Simulation summary

the reaction CNC(CH3)NC* → CH3CNC* + CN* on Ru(10-15)
functional: RPBE//rev-vdW-DF2
transition-state energy relative to the adsorbed reactant: 0.59 eV

CCCHO* → CHCC* + O* on Mo(111)
functional: r2SCAN+rVV10//rev-vdW-DF2
remark: the same calculation in rev-vdW-DF2 missed its lab check
transition-state energy relative to the adsorbed reactant: 0.55 eV